## orthorhombic CaNiAl2 (space group Cmcm)
DFT-PBEsol results
V/N: 18 A^3/atom

## rhombohedral Pb2MgTeO6 (space group R3)
DFT-r2SCAN results
density ρ: 8.57 g cm⁻³
energy relative to the most stable decomposition products: 2 meV per atom
cohesive energy E_c: 4.28 eV atom⁻¹